[r2SCAN+rVV10 on rescaled rev-vdW-DF2 geometries] interstitial H atom beneath the Mo(111) surface, H areal density 1.9 nm⁻², energetically preferred site between 2.15 and 4.3 Å deep: absorption energy of H relative to ½ H2(g) (negative = exothermic) = 0.43 eV
[r2SCAN+rVV10] monolayer MoSe2 with an adsorbed Nb_5 cluster, minimum-energy piled-up or vertical arrangement: d_min(Nb-Nb) in the cluster = 2.33 Å, d_min(Se_surf) = 2.47 Å, q_B(cluster) = 1.80 e, sum of the Hirshfeld spin moments of the cluster atoms = 0.3 μ_B, E_adh, frozen free-cluster reference (positive = bound) = 4.70 eV
[transition-state theory on RPBE//r2SCAN+rVV10] (100) silicon with a 2×1 dimer reconstruction and every dimer atom singly I-terminated, etch step (*Si)2(*SiI)SiI + NH3(g) → (*Si)2(*SiI)Si(NH2) + HI(g) (NH3 replacing I), periodic slab with a lateral area of 1.18 nm² (remark: r2SCAN+rVV10 missed its lab check on barriers; a higher saddle may lie on the way; includes the strain of a crowded layer): log₁₀ of the barrier-crossing rate (s⁻¹ per free site) from the gas phase at 25 °C and 1 Torr = -19.1, log₁₀ of the barrier-crossing rate (s⁻¹ per free site) from the gas phase at 250 °C and 1 Torr = -10.2, log₁₀ of the barrier-crossing rate (s⁻¹ per free site) from the gas phase at 600 °C and 1 Torr = -5.4
[PBEsol on r2SCAN geometries] nickel interstitial in amorphous ZrSiO4, total charge +1, E_F halfway between the band edges, sample mean over cells with the metal at each cell's lowest-energy site (remark: not checked against measurements; a learned potential made the glass): solution energy with respect to elemental bulk Ni = 1.15 eV, insertion energy relative to an isolated Ni atom = -4.31 eV
[DFT (r2SCAN)] an α-In2Se3-type monolayer of Ga2SeTe2 (Te-Ga-Se-Ga-Te from the bottom), in a form with one fourfold metal, as in the polar form, but sheared, on its own relaxed lattice (remark: not checked against measurements; the gap closes away from the polar form, so it's sensitive to the k-mesh; the polar form is unstable): energy relative to the polar form = -8.87 meV per 5-atom cell
[r2SCAN on r2SCAN+rVV10 geometries] adsorbate-free W (110) facet, surface W atom (bonded to 10 W, and to Cl of the adsorbate; level with the adsorbate-free surface's top heavy atom; one of 6 alike) beside reacted PCl3 (split into P (on W) and 3 × Cl (on W)), surface coverage 0.88 nm⁻² (remark: other products may be lower): atoms-in-molecules (AIM) charge on W in the ground state = 0.20 e, Q_Bader of W (final state, incl. core-hole charge) = -0.38 e, spread of initial-state W 4f7/2 binding-energy shifts over like sites (maximum minus minimum) = 0.10 eV
[hybrid DFT (HSE06)] Ga1 In1 O4 Zn1 in P2/m, monoclinic, Sn_Ga-F_i complex, ordered cation arrangement, net magnetization 1 μB (q = +1), 0 μB (q = 0) (remark: such energies were too low in their lab check): vertical emission energy for recombination of a conduction band electron with the defect in charge state +1 = 0.53 eV, vertical optical transition energy for hole ionization at q = +1 = 2.49 eV
[DFT (LDA)] polar Pca2₁ phase of Hf0.25Zr0.75O2 with 6.25 cat.% Ti, zero stress, single Zr23Hf7Ti2O64 SQS, homogeneous polarization switching via the tetragonal phase (remark: not checked against measurements): transition-state energy for polarization switching, relative to the initial polar state = 45.1 meV per formula unit, energy difference between the reversed and initial states at fixed dopant positions = 2.4 meV per formula unit, half the switched polarization along c = 57.0 μC cm⁻²
[PBEsol on r2SCAN+rVV10 geometries] wurtzite AlN(0001) capacitor with short-circuited Pt(111) electrodes, 8 cation planes thick, fcc Pt strained to fit the film, single domain, with 1/3 F added for each outermost cation at its top interface, polarized away from the top interface (remark: the same calculation in HSE06 missed its lab check; an interface reacted): electron SBH at the interface on the tail side of the polarization vector = 2.59 eV, conduction-band offset from the electrode Fermi level (P toward the interface) = 3.01 eV, hole barrier Φ_h at the interface with negative bound polarization charge = 1.65 eV, φ_Bp at the interface where P points from the film into the electrode = 1.22 eV
[PBE0-D3(BJ)/SMD//B3LYP-D4] aq. H2O2 oxidation of Zn(OH)(H2O)2-SH (Zn-S bond, ZnS cluster model), alternative path (not the lowest found) via multi-step oxidation, 3 extra explicit waters, 1 M etchant (remark: this method missed its lab check; the metal has fewer neighbors than in many solids, so may react far more easily than its film; the metal may hold too few waters; ωB97M-V's barriers on metals are below measured ones): activation free energy at 25 °C (largest rise from the reactants or any earlier minimum) = 106.7 kJ/mol
[r2SCAN+rVV10] two MoSSe layers sliding from AbA BcB to AbA CaC stacking, the top one S-Mo-Se and the bottom one Se-Mo-S from below, out-of-plane pressure of 8 GPa, stacking labeled bottom to top, anions in uppercase (remark: not checked against measurements): maximum interlayer shear stress = 1694 MPa, monolayer 2D elastic constant C11 = 132.2 N/m, monolayer 2D elastic constant C12 = 31.5 N/m
[r2SCAN+rVV10 on rescaled rev-vdW-DF2 geometries] substitutional H at a site 2.3 Å below the Pd(111) surface, H at the side of the vacancy, vacancy formation included (remark: the same calculation in rev-vdW-DF2 missed its lab check on pure metals): E_f(H_Pd) with μ_H = ½ E(H2, g) and μ_Pd from bulk Pd = 0.75 eV, E_segr from a like site at 4.5 Å depth to this site (negative if exothermic) = -0.16 eV
[RPBE on r2SCAN+rVV10 geometries] individual Y atom on a free-standing 1H-MoSe2 monolayer in which O occupies one Se site of the upper Se plane (remark: not checked against measurements; from below, a trap on the path costs more to leave; assumes that the spin changes freely): energy barrier for penetration through the sheet from above, measured from the landing site = 2.15 eV, bottom-to-top penetration barrier (E_b) from the as-landed adsorbed state = 1.15 eV
[HSE06//r2SCAN+rVV10] (000-1) face of 4H-SiC with one H on each top C atom, after adsorbing 12.2 H atoms per nm², lateral cell area of 0.98 nm² (remark: a rebuilt layer, which a real surface needn't reach; on the hexagonally stacked one of this polytype's two terraces; r2SCAN+rVV10 missed its lab check on level shifts): VBM of the upper half of the slab vs. vacuum = -5.18 eV, CBM of the slab's upper half vs. vacuum = -1.68 eV
[r2SCAN on r2SCAN+rVV10 geometries] clean AlN(10-10), reacted XeF2 (split into Xe (on Al) and 2 × F (on Al)), surface coverage 1.08 nm⁻² (remark: other products may be lower): change in vacuum level on adsorption (after minus before) = 0.53 eV
[DD-RSH-CAM + a hydrogenic model with r2SCAN's band mass] luzonite-type Ga0.75Al0.25As, Si_Al, atomically ordered alloy (remark: this method missed its lab check): (0/1+) level relative to the valence band maximum = 1.89 eV, (0/1+) level's depth below the conduction band minimum = 0.00 eV
[r2SCAN+rVV10//rev-vdW-DF2] gaseous InC12H27O3 in the saturated vapor over solid In2(OtBu)6, molecular crystal, space group P-1, Z = 1 per primitive cell, ordered model of a disordered crystal (remark: the same calculation in rev-vdW-DF2 missed its lab check on differences between like compounds; melting and decomposition are ignored; a very soft mode may overstate the entropy and pressure): mol. frac. at temp. where VP is 1 Torr = 4.4e-07
[hybrid DFT (HSE06)] h-BN in P63/mmc, B on N's site next to a vacancy of N, at the measured lattice, charge 0, spin 1/2, about Cs symmetry, nucleus: N with 3 B at 1.39 to 1.44 Å, 2.51 Å from the atom with the most spin: ¹⁴N principal hyperfine coupling constant (smallest in magnitude) = -1.11 MHz, nitrogen-14 hyperfine interaction tensor eigenvalue with the middle absolute value = -1.51 MHz, A(¹⁴N) principal value (largest in magnitude) = 4.90 MHz, core polarisation term of the ¹⁴N isotropic HFCC = -2.06 MHz
[transition-state theory with Eckart tunneling on PW6B95-D3(BJ)//ωB97X-D3(BJ)] formation of IrH(CH3O)(acac)(cod) from Ir(acac)(cod) and CH3OH by gas-phase oxidative addition, acac: acetylacetonate, cod: 1,5-cyclooctadiene (remark: the same calculation in ωB97M-V missed its lab check on rates; may be far slower at low pressure): log10(k_∞/cm³ molecule⁻¹ s⁻¹) at 100 °C = -34.2, log10(k_∞/cm³ molecule⁻¹ s⁻¹) at 200 °C = -30.2, log10(k_∞/cm³ molecule⁻¹ s⁻¹) at 300 °C = -27.5, log10(k_∞/cm³ molecule⁻¹ s⁻¹) at 400 °C = -25.6
[ωB97M-V//ωB97X-D3(BJ)] gaseous TiCl3(py), name: trichloro(pyridine)titanium (remark: not checked against measurements): EA_adiab = 1.53 eV
[one-shot HSE06 on r2SCAN+rVV10 orbitals and geometries] a free-standing (111) film of 5 cation layers cut from cubic (fluorite, Fm-3m) CeO2, with 3 HF taken up on each face per 51 Å² cell (remark: not checked against measurements; sensitive to the arrangement of H): IP − IP_bare (each from the bulk valence band edge and averaged over both faces) = 1.29 eV
[DFT (PBEsol)] Al1 Ru1 in Pm-3m, cubic, P randomly substituted for Al, Al-site fraction 6%, overall site fraction 2.8/100: density = 8.12 g/cm³, volume change relative to the perfect crystal with the same number of lattice sites (uncertainty at least 0.5 percentage points) = -0.5 %
[PBEsol on rescaled r2SCAN geometries] added helium atom in amorphous WN, averaged over cells, excluding ZPE (remark: not checked against measurements; for H in metallic glasses such barriers are mostly above the measured ones; a learned potential made the glass): apparent activation energy of He permeation per atom, gas-phase reference = 3.71 eV, E_a,diff = 2.98 eV
[DFT (r2SCAN)] amorphous mixed oxide of indium, gallium and zinc in the atomic proportions 2:1:2, Zn atom (bonded to 4 O; 2.36 Å from the defect) at an O vacancy holding two H (charge 0; as two H on metals; the missing O was bonded to 3 In and 1 Zn; nearest metals In at 2.0 Å, Zn at 2.1 Å, In at 2.2 Å, In at 2.3 Å and Zn at 3.6 Å) (remark: such values missed their lab check; a learned potential made the glass): QCC C_Q for Zn-67 = -22.7 MHz, EFG asymmetry parameter η = 0.62